First-principles data

According to WC, MgPt₂ intermetallic (Fd3̄m) has a formation enthalpy of -0.53 eV per atom.
At the mBJ level, CS2 (Cmce) (at 2 GPa) shows a calculated energy gap of 3.27 eV.
According to rMS-RPBEl, the hafnium chromium nitride HfCrN (P4/nmm) (+2% strain along the [001] axis, no transverse cell relaxation) has a DOS near EF (about ±0.2 eV) of 0.480 states/eV per atom, a total energy per atom referenced to zero strain of 5.092 meV per atom and a uniaxial tensile stress (negative in compression) of 7.416 GPa.
At the TM level, Pd₃Sn intermetallic (Fm3̄m) (same cell size and shape as Li₃Sn) shows a DOS near EF (about ±0.2 eV) of 0.450 states/eV per atom and a mean Fermi speed of 7.895 10⁵ m/s.
At the hybrid DFT (HSE06) level, NbRh₇ intermetallic (Fm3̄m) shows a calculated energy gap of 0.00 eV.
At the MACE-MPA-0 (machine-learned potential) level, the barium zirconium titanium oxide BaZrTiO₅ (C2/c) shows a mean atomic volume of 16.1 Å^3/atom.
According to rVV10, C₁₄H₂₄N₂NiO₁₅P₄ (C2/c) ((001) biaxial strain, ε = -2%) has a net spin moment of 0.03 μB per atom.
At the DFT-PBEsol level, Cd₅S₂Te₄Zn (Cm) ((001) biaxial strain, ε = -1.5%) shows a mean atomic volume of 29.2 Å^3/atom.
At the OFR2 level, VCrGaC (P-3m1) (remark: doubtful: it includes the strain energy of another functional's geometry) shows an energy relative to the P63mc ordering of -3.563 meV per atom.
At the DFT-PBEsol level, the zinc iron oxide ZnFe₂O₄ (Imma) shows a calculated energy gap of 0.00 eV. Experiment gives ZnFe2O4 (spinel, Fd-3m) an optical gap of 1.9 eV (bulk).
According to SCAN, the cesium indium selenide CsInSe (P4/nmm) has a mean atomic volume of 38.3 Å^3/atom.
According to HSE12s, the scandium nickel indium oxide Sc₂NiInO₆ (R3) has a largest atomic spin magnetic moment of 1.448 Bohr magnetons.